First-principles data

At the r²SCAN level, the (10-10) surface of La3CrWO6S3 in P63/m (ending in half a plane of Cr over S, from the bulk band edges) shows an ionisation energy of 5.24 eV.
At the HSE level, the O_F–O_F complex in CaF₂ in Fm-3m shows a metastable (0/−1) thermodynamic transition level above the valence band edge of 5.45 eV, a metastable (0/−1) thermodynamic transition level below the conduction band edge of 4.00 eV, a metastable (−1/−2) thermodynamic transition level above the valence band edge of 5.21 eV and a metastable (−1/−2) thermodynamic transition level below the conduction band edge of 4.24 eV.
At the r²SCAN level, the (001) Ti₃TaO₈ surface in P2 (outermost layer 2 O, subsurface Ti, Ti, 2 O, 2 O and Ta) shows a WF of 4.14 eV.
According to r²SCAN, the (100) SnIrS surface in P2₁/c (outermost layer S, subsurface Ir, from the bulk band edges) has an ionisation energy of 5.00 eV.
At the HSE level, As vacancy in ZnAlAsS in R3m (remark: further charges may be stable) shows a (+3/+1) thermodynamic transition level above the valence band edge of 0.31 eV, a (+3/+1) thermodynamic transition level below the conduction band edge of 1.96 eV, a (+1/−1) thermodynamic transition level above the valence band edge of 1.26 eV and a (+1/−1) thermodynamic transition level below the conduction band edge of 1.01 eV.
According to HSE, Cl_S in Be₂SeS in I-42d has a (+1/−1) thermodynamic transition level above the valence band edge of 3.40 eV and a (+1/−1) thermodynamic transition level below the conduction band edge of 0.30 eV.
According to HSE, the (110) surface of Zn4SeS3 in P-43m (ending in Zn2S2 over Zn2SeS, from the bulk band edges) has an ionisation energy of 6.57 eV.
According to r²SCAN, N on S's site next to Ta on Mo's site in 2H-MoS2 in P63/mmc has a lowest energy found relative to the nearest-neighbour configuration for defects 3.98 Å apart in charge state -2 of -0.08 eV, a lowest energy found relative to the nearest-neighbour configuration for defects 4.61 Å apart in charge state -2 of -0.36 eV and a lowest energy found relative to the nearest-neighbour configuration for defects 5.08 Å apart in charge state -2 of -0.06 eV.
According to r²SCAN+rVV10 with HSE06 band edges, Se_As in Ba₂GeAs₂ in P2₁/c (site 4e at 0.24 0.6 0.66, in the growth that favours it most) (remark: further charges may be stable) has a defect formation energy of the +1 charge state for E_F at the valence band edge of 0.71 eV and a defect formation energy of the -1 charge state for E_F at the valence band edge of 2.03 eV.
At the HSE level, Nb on Ti's site next to a vacancy of Ti in rutile TiO2 in P42/mnm (remark: sensitive to the host's soft mode) shows a total spin moment for q = -3 of 0 μ_B.
At the r²SCAN with HSE06 band edges level, Mo on Zn's site in zinc-blende ZnSe in F-43m (in the growth that favours it most) shows a defect formation energy with E_F halfway between the VBM and CBM of 2.46 eV.
At the HSE level, BiPS₄ in P2₁/c shows a calculated E_g (monolayer) of 2.93 eV.
According to r²SCAN, a dilute Zn impurity in Sr₂AuN in Cmcm (remark: it replaces Au) has a solution energy referenced to the solute chemical potential at saturation of 0.86 eV and a solute relaxation volume of 3.1 Å³ per solute atom.
At the r²SCAN+rVV10 with HSE06 band edges level, Hᵢ in MgHg₂Se₃ in Imm2 (in the growth that favours it most) shows a defect formation energy of the +1 charge state for E_F at the valence band edge of 0.46 eV and a defect formation energy of the 0 charge state for E_F at the valence band edge of 1.43 eV.
At the r²SCAN with HSE06 band edges level, C_N in LiSi₂N₃ in Cmc2₁ (site 8b at 0.2 0.36 0.13) shows a (+1/0) thermodynamic transition level above the valence band edge of 0.44 eV, a (+1/0) thermodynamic transition level below the conduction band edge of 6.07 eV, a (0/−1) thermodynamic transition level above the valence band edge of 2.10 eV and a (0/−1) thermodynamic transition level below the conduction band edge of 4.40 eV.
According to r²SCAN+rVV10, the (101) Al₂SiTe surface in I-42d (outermost layer a half layer of Al, subsurface Te, from the bulk band edges) has an ionisation energy of 4.95 eV.
According to HSE, the (010) Sn(SCN)F surface in Pnma (outermost layer a half layer of Sn(SCN)F, subsurface Sn(SCN)F, from the bulk band edges) has an ionisation energy of 5.98 eV.
At the r²SCAN with HSE06 band edges level, Alᵢ in Sr₂Al₂O₅ in Ima2 (remark: further charges may be stable) shows a ZPL for capture of a valence-band hole (initial charge state +1) of 3.52 eV, a lattice relaxation energy for hole capture by the +1 charge state of 2.27 eV, an average phonon energy for hole capture in charge state +1 of 48 meV, a lower bound to the Huang-Rhys S factor for hole capture at a centre in charge state +1 of 47.0, a classical NMP hole-capture barrier (initial charge state +1) of 0.17 eV and an emission peak energy for radiative hole capture in charge state +1 of 1.25 eV.
According to r²SCAN, a disordered solid solution of Sc₀.₂₅Al₀.₇₅B₂ in P6/mmm has an enthalpy of formation of -0.26 eV/atom.
At the r²SCAN with HSE06 band edges level, Va_O in melilite-type Ba₂ZnGe₂O₇ (site 4e at 0.36 0.86 0.73, in the growth that favours it most) (remark: further charges may be stable; From another starting structure this defect rearranged the whole cell, so a lower form exists, its energies are upper limits, and its levels may be wrong) shows a defect formation energy with E_F halfway between the VBM and CBM of 0.47 eV.
According to r²SCAN, the (0001) Fe₅Si₃ surface in P6₃/mcm (outermost layer Fe₃Si₃, subsurface 2 Fe and, on the other side, outermost layer 2 Fe, subsurface Fe₃Si₃) has a mean surface excess energy per unit area of 1.90 J m⁻² and a directionally averaged mean tensile surface stress f of 0.4 N/m.
At the r²SCAN+rVV10 level, NiAs-type ScTe shows a Fermi-level DOS including spin-orbit effects of 0.68 per eV per atom.
According to HSE, the (101) surface of Sr7GeN6 in Pbcn (ending in Sr over Sr and SrN, from the bulk band edges) has an ionisation energy of 2.55 eV.
At the r²SCAN+rVV10 level, the (0001) W₃MoTe₂Se₄S₂ surface in P3m1 (outermost layer Se, subsurface Mo, Se and Te) shows a WF of 4.69 eV.